First-principles data

According to r2SCAN+rVV10, polar orthorhombic (Pca21) HfO2 with Ti on 6.25% of the cation sites ((001)-oriented film at +1% biaxial strain, single Hf30Ti2O64 special quasirandom structure) has a mean O charge state from Bader partitioning, positive for electron loss of -1.35 e. At the r2SCAN+rVV10 level, the band of the antisymmetric C-H stretch of CH3 bonded to C (the 3rd highest in wavenumber of 3 such; one mode per cell) at the reacting site after the step ZnEt2 → ZnEt* + Et* on Mo(110) with no preadsorbed species (cell area 1.1 nm²) (remark: the product may have lower forms) shows a mean bond length ⟨r⟩ of the stretching bonds of 1.098 Å and a longitudinal Cartesian force constant between the bonded atoms of 28.3 eV/Å². According to HSE06 on r2SCAN geometries, In on Cd's site at the Te core of the 30° Shockley partial in CdTe (cadmium(II) telluride) (F-43m) (Burgers vector 1/6⟨112⟩ on the (111) glide plane, line ∥ ⟨110⟩, lowest core energy found, defect spacing 18.5 Å along the line) (remark: the same calculation in r2SCAN missed its lab check in Si; includes the potential of a charged line, which depends on the cell) has a segregation energy to the dislocation for charge state +1, sign chosen so that positive means attraction of 0.52 eV. At the r2SCAN+rVV10 level, Sn solute at the Mo(110)∥BLG coincidence-lattice interface (solute density one per 1.12 nm², 16:22 coincidence cell, 6.2° rotation, graphene strained by -0.1% and -2.6%) (remark: not checked against measurements; an idealized interface, with no sites tried inside the graphene) shows a free-surface segregation energy from a substitutional site in bulk Mo (negative if bound) (solute on the graphene fracture surface) of 2.35 eV. According to DFT-PBEsol, a single Ru adatom at a close-packed step of Pd(100) (remark: the same calculation in r2SCAN+rVV10 missed its lab check on metal adatoms; the adatom is metastable, as it's lower once it enters or rearranges the surface) has an Ead at the lower side of the step edge (isolated-atom reference, negative = stable) of -5.969 eV. At the DFT (r2SCAN) level, a Ge dangling bond (backed by three Ge) with added OH near the interface of GeO2 on Ge(001) (1.5 Å into the Ge from interface 2) (remark: one site in one model; shallow levels aren't counted; a lower structure may be missing) shows a single stable charge state over the full range of EF in the Ge gap of 0.00 e. At the HISS level, a Si dangling bond (backed by two Si and one Ge) with added SH near the interface of HfO2/SiO2 on Si0.75Ge0.25(001) strained to Si (depth 0.5 Å in Si0.75Ge0.25 from interface 1, upper Si0.75Ge0.25(001)/SiO2 interface) (remark: one site in one model; shallow levels aren't counted; a lower structure may be missing; its depth differs with its charge) shows a stable charge from the valence band maximum to the conduction band minimum of Si0.75Ge0.25 of 0.00 e. According to HSE06 on r2SCAN geometries, crystalline silicon (Fd-3m) doped to 1.5×10²¹ cm⁻³ with substitutional zinc (3.12 atomic percent) (non-SOC calculation, ordered array of neutral impurities, host at its undoped r2SCAN lattice constants) (remark: this method missed its lab check) has a calculated shift in band-gap energy when the undoped host is given as many holes, balanced by a uniform negative background charge of 0.006 eV, a hole optical effective mass (undoped host, same hole concentration, jellium background) of 0.429 m_0 and an unscreened plasma energy of the undoped host at the same hole concentration with a jellium background of 3.16 eV. At the r2SCAN on HSE06 geometries level, P on Si's site next to Ti on Si's site in beta-Si3N4 (P63/m) (charge -2, spin 1/2, about C1 symmetry, nucleus: P with 3 N at 1.66 to 1.77 Å, part of the defect, 3.25 Å from the atom with the most spin) shows a Voronoi atomic spin population ρ of 0.015 electrons. According to DFT (r2SCAN), an In atom (neighbours O at 2.10, 2.12, 2.15, 2.29 and 2.58 Å; H at 1.99 Å; nearest metal In at 3.25 Å; 1.99 Å from the defect) at interstitial H (charge -1; as H on metal; nearest metals In at 2.0 Å, In at 2.1 Å, In at 2.8 Å, In at 3.0 Å and Zn at 3.0 Å) in a-InZnO (In:Zn = 2:1) (remark: not checked against measurements; a learned potential made the glass; usually not the lowest form at this charge; includes a lasting rearrangement of the glass; without the cell's charged background, about 0.2 eV higher per unit of positive charge; with the core hole its sign may differ) has an In 1s BE shift (initial state only) vs. mean In BE of the defect-free film of 0.16 eV and a change in the atom's initial-state In 1s binding energy on introducing the defect of 0.23 eV. At the r2SCAN+rVV10 level, Ni/Ag(111) (single adatom, 1.5% biaxial tensile strain) (remark: not checked against measurements) shows a surface migration energy by the hopping mechanism, easiest direction of 0.075 eV. At the PBEsol on r2SCAN geometries level, Mg on Al's site in Ti2AlC (P63/mmc) (remark: not checked against measurements) shows a heat of solution of magnesium (references: bulk Mg and bulk Al) of 1.23 eV. At the r2SCAN+rVV10 + spin-orbit coupling level, Pb_Se point defect in suspended monolayer 2H-MoSe2 (remark: such values missed their lab check) shows a double acceptor level (-/2-) above Ev of 1.96 eV, a double acceptor level (-/2-) below Ec of -0.50 eV and a charge-state transition energy E(-1/-2) on the absolute vacuum scale of -3.52 eV. According to rev-vdW-DF2, adsorbed TiCl4 reacting with adsorbed H to give adsorbed TiCl3 plus adsorbed HCl on the Al-terminated (110) surface of Al3Ti precovered with 17.1 H per nm² (surface cell area 1.4 nm²) (remark: this method missed its lab check on clean surfaces' barriers; the barrier may be far too high, as the path may not begin at the reactant's lowest pose; the surface itself rearranges; the layer rearranges into a higher form than its reference, and a lower one may exist; the search may have missed a lower arrangement of the layer; it binds differently on the clean surface) has a ΔETS relative to the clean surface (gas-phase reference for both) of 1.68 eV. At the DFT (r2SCAN) level, a free-standing 0.66 nm thick (112) film of NbP (niobium monophosphide) (I41md) (6 atomic planes, asymmetric terminations, Nb-terminated upper surface with an ordered array of 3.4 H adatoms per nm², 300 K, current parallel to [11-1]) (remark: not checked against measurements; very sensitive to the Fermi level) shows a ballistic conductance per unit width at E − EF = -0.2 eV of 1.89 G₀/nm, a ballistic conductance per unit width at E − EF = -0.1 eV of 2.21 G₀/nm, a ballistic conductance per unit width at E − EF = +0.1 eV of 2.49 G₀/nm and a ballistic conductance per unit width at E − EF = +0.2 eV of 2.44 G₀/nm. At the r2SCAN molecular dynamics level, the recoil ejection of O from the surface of fluorinated monoclinic ZrO2(001), with 7.5 bridging F per nm² (kick along the outward normal to the O atom, which has 3 O-Zr bonds to the surface and lies 1.75 Å below the highest atom, 1.07 nm² cell at 0 K, one trajectory after a recoil of 12.27 eV) shows an O height change z(4.48 fs) − z(0) of 0.54 Å, an O height change z(9.2 fs) − z(0) of 1.08 Å, an O height change z(13.49 fs) − z(0) of 1.52 Å, an O height change z(19.48 fs) − z(0) of 2.05 Å, an O height change z(26.56 fs) − z(0) of 2.59 Å and an O height change z(33.38 fs) − z(0) of 3.03 Å.